Calculated properties

crystal & space group & system & functional & result \\
\hline
PbSe & P-3m1 & - & DFT-PBEsol & calculated gap between filled and empty levels 0.000 eV \\
triclinic Sn7SiGe8 & P1 & neutral germanium-site vacancy (site 6 of 8), 32-atom supercell & DFT-r2SCAN & calculated gap between filled and empty levels 0.000 eV \\
triclinic InAl3B2As6 & P1 & silicon-on-boron substitution (site 1 of 2), 1/4 substitution & HSEsol & calculated gap between filled and empty levels 0.000 eV \\
Sc2InGaN4 & Pmmm & As substituting for N (next to 2 Ga and 4 Sc), 1 in 16 & r2SCAN+D3(BJ) & calculated gap between filled and empty levels 0.000 eV \\
Hf2N2Se & Immm & P substituting for Se, 1 in 5 & HISS & calculated gap between filled and empty levels 1.673 eV; net spin moment of the cell 1 μB; largest spin moment on one atom 0.586 μB \\
2H-MoS2 & - & palladium-on-molybdenum substitution, 1/18 substitution & vdW-DF2 & calculated gap between filled and empty levels 0.036 eV \\
stannite-type Cu2HgSiTe4 & - & ruthenium-on-copper substitution, 1/8 substitution & AK13 & calculated gap between filled and empty levels 0.000 eV \\
delafossite LaCuO2 & R-3m & Eu substituting for La, 6.25% Eu & DFT-HSE06 & calculated gap between filled and empty levels 2.501 eV; net spin moment of the cell 6 μB; largest spin moment on one atom 5.995 μB \\